Simulation summary

| crystal | space group | system | theory | remark | result |
|---|---|---|---|---|---|
| Ag1 Hf1 Zr1 | P4/nmm | - | PET-MAD-S 1.6 (machine-learned potential) | - | Hill-averaged shear modulus G_H 44.30 GPa; aggregate Young's modulus Y (VRH) 115.9 GPa; elastic constant C11 143.6 GPa; elastic constant C12 61.94 GPa; elastic constant C13 91.50 GPa; elastic constant C33 135.8 GPa |
| Sc4S3Te3 | Cm | - | PET-OMat-S+D3(BJ) (machine-learned potential) | - | Hill-averaged shear modulus G_H 22.78 GPa; aggregate Young's modulus Y (VRH) 57.03 GPa; ν_H 0.252 |
| ordered Ti₁.₅Hf₁.₅V | Immm | - | MACE-MPA-0 (machine-learned potential) | - | Hill-averaged shear modulus G_H 20.18 GPa; aggregate Young's modulus Y (VRH) 56.55 GPa; ν_H 0.401; longitudinal sound velocity v_l (polycrystalline) 3.692 km s⁻¹; transverse wave speed c_T in a polycrystalline solid 1.502 km s⁻¹; Debye temperature derived from elastic moduli 192.8 K |
| Bi2 Ca1 Li4 | R3̄m | - | PET-MAD-S 1.6 (machine-learned potential) | - | Hill-averaged shear modulus G_H 22.37 GPa; aggregate Young's modulus Y (VRH) 53.40 GPa; ν_H 0.193; longitudinal sound velocity v_l (polycrystalline) 3.442 km s⁻¹; transverse wave speed c_T in a polycrystalline solid 2.122 km s⁻¹; Debye temperature derived from elastic moduli 244.4 K |
| Ba1 P2 Ti1 | R3̄m | - | PET-OMat-S (machine-learned potential) | - | Hill-averaged shear modulus G_H 38.85 GPa; aggregate Young's modulus Y (VRH) 98.24 GPa; elastic constant C11 110.1 GPa; elastic constant C12 36.86 GPa; elastic constant C13 51.44 GPa; elastic constant C33 132.3 GPa |
| Mg3Y3RhCuZn | P-62c | - | PET-OMat-S (machine-learned potential) | - | Hill-averaged shear modulus G_H 23.85 GPa; aggregate Young's modulus Y (VRH) 63.31 GPa; highest zone-center phonon frequency of the computed cell 270.2 cm^-1; energy relative to the ordered P6̄ structure 26.86 meV per atom; ν_H 0.327; longitudinal sound velocity v_l (polycrystalline) 4.359 km s⁻¹ |
| Be4 Fe1 Ge1 | F4̄3m | - | BEEF-vdW | - | Hill-averaged shear modulus G_H 75.86 GPa; aggregate Young's modulus Y (VRH) 193.5 GPa; elastic constant C11 322.1 GPa; elastic constant C12 54.40 GPa; elastic constant C44 50.88 GPa; ν_H 0.276 |
| Al2 Pb1 S4 | I422 | - | PET-MAD-S 1.6 (machine-learned potential) | - | Hill-averaged shear modulus G_H 24.20 GPa; aggregate Young's modulus Y (VRH) 61.21 GPa; elastic constant C11 61.64 GPa; elastic constant C12 29.94 GPa; elastic constant C13 23.05 GPa; elastic constant C33 129.6 GPa |
| MgAg2GeS4 | I-42m | - | PET-OMat-S (machine-learned potential) | - | Hill-averaged shear modulus G_H 17.79 GPa; aggregate Young's modulus Y (VRH) 48.21 GPa; elastic constant C11 68.32 GPa; elastic constant C12 48.89 GPa; elastic constant C13 47.67 GPa; elastic constant C33 75.00 GPa |
| ordered HgS₀.₂₅Se₀.₇₅ | Pmm2 | - | Stillinger-Weber (force field) | - | Hill-averaged shear modulus G_H 20.00 GPa; aggregate Young's modulus Y (VRH) 53.56 GPa; ν_H 0.339; longitudinal sound velocity v_l (polycrystalline) 3.176 km s⁻¹; transverse wave speed c_T in a polycrystalline solid 1.569 km s⁻¹; Debye temperature derived from elastic moduli 174.0 K |
| Rb2FeSe2O6 | R-3m | on the lattice of K2FeSe2O6 | MACE-MPA-0 (machine-learned potential) | - | Hill-averaged shear modulus G_H 23.05 GPa; aggregate Young's modulus Y (VRH) 61.56 GPa; elastic constant C11 105.4 GPa; elastic constant C12 57.52 GPa; elastic constant C13 33.74 GPa; elastic constant C33 102.6 GPa |
| barium selenide (BaSe) | P6₃/mmc | - | DFT (PBEsol) | - | Hill-averaged shear modulus G_H 20.26 GPa; aggregate Young's modulus Y (VRH) 51.79 GPa; elastic constant C11 57.78 GPa; elastic constant C12 29.28 GPa; elastic constant C13 22.80 GPa |
| N8 Sn1 Zr5 | F4̄3m | - | DFT (PBEsol) | - | Hill-averaged shear modulus G_H 91.06 GPa; aggregate Young's modulus Y (VRH) 238.5 GPa; elastic constant C11 301.3 GPa; elastic constant C12 162.5 GPa; elastic constant C44 109.2 GPa |
| Al3 As1 In3 N3 P2 | P1 | - | PET-OMat-S (machine-learned potential) | - | Hill-averaged shear modulus G_H 41.81 GPa; aggregate Young's modulus Y (VRH) 106.4 GPa; ν_H 0.272; empirical-model Hv 6.314 GPa; longitudinal sound velocity v_l (polycrystalline) 5.348 km s⁻¹; transverse wave speed c_T in a polycrystalline solid 2.991 km s⁻¹ |
| Co1 Ir4 Ta3 | P4/mmm | - | MACE-MPA-0 (machine-learned potential) | - | Hill-averaged shear modulus G_H 91.84 GPa; aggregate Young's modulus Y (VRH) 247.8 GPa; elastic constant C11 390.7 GPa; elastic constant C12 173.3 GPa; elastic constant C13 231.7 GPa; elastic constant C33 431.9 GPa |
| Cu1 Si1 Ti1 | P6₃/mmc | - | SevenNet-0 (machine-learned potential) | - | Hill-averaged shear modulus G_H 64.10 GPa; aggregate Young's modulus Y (VRH) 170.0 GPa; elastic constant C11 242.9 GPa; elastic constant C12 125.3 GPa; elastic constant C13 133.0 GPa; elastic constant C33 204.4 GPa |
| Fe1 Lu1 N1 S1 | P4/mmm | - | r2SCAN meta-GGA | not the ground state; doubtful | Hill-averaged shear modulus G_H 66.61 GPa; aggregate Young's modulus Y (VRH) 169.7 GPa; elastic constant C11 268.1 GPa; elastic constant C12 88.67 GPa; elastic constant C44 46.88 GPa; ν_H 0.274 |
| Ti8Fe3Ag | P4/mmm | - | PET-OMat-S (machine-learned potential) | - | Hill-averaged shear modulus G_H 60.65 GPa; aggregate Young's modulus Y (VRH) 158.0 GPa; elastic constant C11 259.0 GPa; elastic constant C12 59.78 GPa; elastic constant C13 91.62 GPa; elastic constant C33 196.9 GPa |
| ordered Ga₀.₂₅Al₀.₇₅N | R3m | - | r2SCAN meta-GGA | - | Hill-averaged shear modulus G_H 126.9 GPa; aggregate Young's modulus Y (VRH) 316.4 GPa; elastic constant C11 419.2 GPa; elastic constant C12 122.9 GPa; elastic constant C13 82.88 GPa |
| Y2Pd2O5 | P42/m | on the lattice of Y2Co2O5 | r2SCAN meta-GGA | - | Hill-averaged shear modulus G_H 75.03 GPa; aggregate Young's modulus Y (VRH) 203.2 GPa; elastic constant C11 328.1 GPa; elastic constant C12 167.3 GPa; elastic constant C13 172.1 GPa |
| Cl4 In1 Na2 Tl1 | Imma | - | PET-MAD-S 1.6 (machine-learned potential) | - | Hill-averaged shear modulus G_H 10.75 GPa; aggregate Young's modulus Y (VRH) 27.98 GPa; ν_H 0.301; longitudinal sound velocity v_l (polycrystalline) 3.133 km s⁻¹; transverse wave speed c_T in a polycrystalline solid 1.671 km s⁻¹; Debye temperature derived from elastic moduli 184.5 K |
| Cd2 Hg6 S5 Te3 | P3m1 | - | Stillinger-Weber (force field) | - | Hill-averaged shear modulus G_H 19.53 GPa; aggregate Young's modulus Y (VRH) 52.24 GPa; elastic constant C11 76.85 GPa; elastic constant C12 40.53 GPa; elastic constant C13 39.16 GPa; elastic constant C33 90.73 GPa |
| Pd2 Pt3 Rh1 | P4/mmm | - | MACE-MPA-0 (machine-learned potential) | - | Hill-averaged shear modulus G_H 71.81 GPa; aggregate Young's modulus Y (VRH) 194.1 GPa; elastic constant C11 349.4 GPa; elastic constant C12 126.5 GPa; elastic constant C13 183.7 GPa; elastic constant C33 273.4 GPa |
| Br2 Li1 O4 Sb3 | Amm2 | in the unit cell of LiSb₃O₄Cl₂ | DFT (PBEsol) | - | Hill-averaged shear modulus G_H 35.73 GPa; aggregate Young's modulus Y (VRH) 92.39 GPa; ν_H 0.293; longitudinal sound velocity v_l (polycrystalline) 4.463 km s⁻¹; transverse wave speed c_T in a polycrystalline solid 2.415 km s⁻¹ |
| Li4 O4 Ru1 | I4/m | - | SevenNet-l3i5 (machine-learned potential) | - | Hill-averaged shear modulus G_H 27.47 GPa; aggregate Young's modulus Y (VRH) 72.50 GPa; elastic constant C11 107.0 GPa; elastic constant C12 62.27 GPa; elastic constant C13 52.73 GPa; elastic constant C33 72.17 GPa |
| Cd4 Hg1 Se6 Zn1 | P3m1 | - | PET-OMAD-S (machine-learned potential) | - | Hill-averaged shear modulus G_H 15.19 GPa; aggregate Young's modulus Y (VRH) 41.55 GPa; elastic constant C11 71.02 GPa; elastic constant C12 43.37 GPa; elastic constant C13 38.53 GPa; elastic constant C33 88.02 GPa |
| Ag2 Ge1 Ni1 Se4 | Pmn2₁ | - | SevenNet-0 (machine-learned potential) | - | Hill-averaged shear modulus G_H 9.50 GPa; aggregate Young's modulus Y (VRH) 26.71 GPa; ν_H 0.406; longitudinal sound velocity v_l (polycrystalline) 3.280 km s⁻¹; transverse wave speed c_T in a polycrystalline solid 1.305 km s⁻¹; Debye temperature derived from elastic moduli 151.2 K |
| LaFI2 | R3m | - | SevenNet-0+D3(BJ) (machine-learned potential) | - | Hill-averaged shear modulus G_H 9.24 GPa; aggregate Young's modulus Y (VRH) 24.07 GPa; elastic constant C11 54.74 GPa; elastic constant C12 28.16 GPa; elastic constant C13 6.47 GPa; elastic constant C33 21.32 GPa |
| Bi1 Lu1 Zr1 | P4/nmm | - | PET-OMat-S (machine-learned potential) | - | Hill-averaged shear modulus G_H 22.95 GPa; aggregate Young's modulus Y (VRH) 61.44 GPa; elastic constant C11 72.33 GPa; elastic constant C12 53.51 GPa; elastic constant C13 49.38 GPa; elastic constant C33 144.2 GPa |
| Co1 Ir1 Ni2 Si4 | Pmm2 | - | PET-OMat-S (machine-learned potential) | - | Hill-averaged shear modulus G_H 84.36 GPa; aggregate Young's modulus Y (VRH) 221.0 GPa; ν_H 0.310; longitudinal sound velocity v_l (polycrystalline) 6.096 km s⁻¹; transverse wave speed c_T in a polycrystalline solid 3.200 km s⁻¹; Debye temperature derived from elastic moduli 463.9 K |
| Bi1 Ga1 O6 Zn2 | R3 | - | MACE-MPA-0 (machine-learned potential) | - | Hill-averaged shear modulus G_H 58.53 GPa; aggregate Young's modulus Y (VRH) 156.9 GPa; elastic constant C11 267.8 GPa; elastic constant C12 137.0 GPa; elastic constant C13 110.2 GPa; elastic constant C33 232.6 GPa |
| ordered AlSb₀.₅As₀.₅ | R3̄m | - | PET-OMat-S (machine-learned potential) | - | Hill-averaged shear modulus G_H 29.70 GPa; aggregate Young's modulus Y (VRH) 74.99 GPa; elastic constant C11 95.34 GPa; elastic constant C12 32.58 GPa; elastic constant C13 27.04 GPa; elastic constant C33 109.7 GPa |